Calculated properties

| Formula | Space group | Case | Functional | Isotropic ¹³C hyperfine coupling constant [MHz] | Axial component b of the carbon-13 hyperfine tensor (A∥ = a + 2b) [MHz] | Voronoi spin population of the atom [electrons] |
|---|---|---|---|---|---|---|
| 4H-SiC | #186 | complex formed by an interstitial O atom and Mg replacing Si, 4H polytype, charge +1, spin 1/2, on the quasi-cubic site of Si, about C1 symmetry, nucleus: C with 3 Si at 1.86 to 1.87 Å and 1 Mg at 2.10 Å, with the most spin | PBEsol on HSE06 geometries | 27.0 | 32.9 | 0.349 |